First-principles data

Calculations on the C54 TiSi2 (131) twin boundary with interstitial boron (2.74 solute atoms per square nanometre, a-axis shortest, c-axis longest) with PBEsol + Landauer transport (remark: the same calculation in r2SCAN missed its lab check on pure metals' clean boundaries; may not be converged) yield a ΔRA relative to the clean boundary of -0.14 fΩ m², a resistance-area product of 1.78 fΩ m², an average reflection probability R of 52.5 % and a conductance per area from the Landauer formula of 0.2958 ×10¹⁵ S/m². With r2SCAN-D4//ωB97X-D3(BJ), we obtain for the gas-phase dissociative electron attachment e⁻ + GaMe2(NCO) → GaMe2 + NCO⁻ (remark: not checked against measurements) a 0 K thermochemical limit for the reaction of 1.20 eV. With r²SCAN, we obtain for interstitial H in TiSi [Pnma] (most stable site, H next to 4 Ti and 4 Si) (remark: rough, from a coarse k-mesh) a relaxation volume of 0.9 Å3. Calculations on a two-atom system of uncharged He and Re in free space (lowest-energy state found, with respect to the isolated atoms) with scalar-relativistic LDA (remark: not checked against measurements) yield an interatomic potential at 0.1 Å of 9244.3 eV, an interatomic potential at 0.125 Å of 6317.3 eV, an interatomic potential at 0.15 Å of 4512.8 eV, an interatomic potential at 0.2 Å of 2500.4 eV, an interatomic potential at 0.25 Å of 1517.4 eV and an interatomic potential at 0.3 Å of 991.0 eV. With r2SCAN+rVV10//rev-vdW-DF2, we obtain for N2H4 adsorbed on Ir(111) precovered with 7.8 F per nm² (1.03 nm² cell) (remark: the same calculation in rev-vdW-DF2 missed its lab check on clean surfaces) an adsorption energy E_ads (negative = bound) of -4.21 eV and a ΔE_ads relative to the clean surface (positive = weaker adsorption) of -2.21 eV. Calculations on rock-salt YBi [Fm-3m] with r2SCAN + Boltzmann transport with electron-phonon scattering (remark: this method missed its lab check; without dispersion, so weakly bound layers or chains may lie too far apart) yield a ρph(295 K) of 27.7 μΩ-cm and an electron mean free path at 295 K, ρλ/ρph of 28.9 nm. With r2SCAN with HSE06 band edges, we obtain for Sb on C's site in 3C-SiC [F-43m] (remark: a further charge may be stable; this method missed its lab check) a highest stable defect charge state of 1 e and a lowest stable defect charge state of 0.00 e. Calculations on the reaction GeH4(g) + Cl* → GeH3* + HCl(g) (exchange with a surface group; the two bonds swap partners) at a surface Ge atom on Ge(110)-Cl surface (periodic surface cell, 1.36 nm²) with r2SCAN+rVV10 (remark: not checked against measurements; a state may be no true minimum; includes a rearrangement after desorption; includes the strain of a crowded layer) yield an E_des (product) of -2.07 eV. Calculations on an O atom (bonded to 3 In and 1 Zn; 2.86 Å from the defect) at an O vacancy holding one H (charge -1; as H on metal; the missing O was bonded to 2 In and 1 Ga; nearest metals Ga at 1.7 Å, In at 2.6 Å, Ga at 3.2 Å, Zn at 3.3 Å and In at 3.5 Å) in low-density a-InGaZnO4 model with ρ = 4.75 g·cm⁻³ with LAK on r2SCAN geometries (remark: such values missed their lab check; a learned potential made the glass; it may ionize in a larger cell; metals trap two of the electrons, and in HSE06 such forms are almost never as stable as charge +1) yield a ¹⁷O quadrupolar coupling constant C_Q of 2.19 MHz. With transition-state theory with Eckart tunneling on ωB97M-V//ωB97X-D3(BJ), we obtain for the gas-phase silylation Ta((CH3)3CN)(N(CH3)2)3 + SiH4 → Ta((CH3)3CN)(N(CH3)2)2(SiH3) + HN(CH3)2 (remark: not checked against measurements) a log10 of the high-pressure-limit rate constant (cm³ molecule⁻¹ s⁻¹) at 100 °C of -30.2, a log10 of the high-pressure-limit rate constant (cm³ molecule⁻¹ s⁻¹) at 200 °C of -26.5, a log10 of the high-pressure-limit rate constant (cm³ molecule⁻¹ s⁻¹) at 300 °C of -24.0 and a log10 of the high-pressure-limit rate constant (cm³ molecule⁻¹ s⁻¹) at 400 °C of -22.2. With HSE06 on r2SCAN geometries, we obtain for an O atom (bonded to 4 In; 3.64 Å from the defect) at an O vacancy (charge +2; the missing O was bonded to 3 In and 1 Ga; nearest metals In at 2.1 Å, Ga at 2.1 Å, In at 2.4 Å, In at 2.7 Å and Ga at 3.1 Å) in amorphous In-Ga-O with In:Ga = 2:1 (remark: such values missed their lab check; a learned potential made the glass) a ¹⁷O quadrupolar coupling constant C_Q of 2.94 MHz. Calculations on the gas-phase electron-impact dissociative ionization ReO2 + e⁻ → O⁺ + ReO + 2e⁻ with B2GP-PLYP-D3(BJ)//ωB97X-D3(BJ) (remark: not checked against measurements; a ground state's spin is unsure; lacks the spin-orbit correction) yield a 0 K thermochemical limit for the reaction of 20.63 eV.